Computed values

Compound & Functional & Shortest nearest-neighbour distance across the interface [Å] & Dipole-induced potential shift at the interface [eV] \\
\hline
AlB2-type YSi$_{2}$(10-11)/monoclinic Ta$_{2}$O$_{5}$(100) & r2SCAN+rVV10 & 2.30 & -0.37 \\
Fd-3m PrMg2(100) on Fm-3m KF(100) & r2SCAN+rVV10 & 2.01 & 2.82 \\